Calculations on Al5TiW2 (No. 123) (-0.5% uniaxial strain parallel to [110]) with r²SCAN yield a mean transverse strain ε_trans of 0.110 %.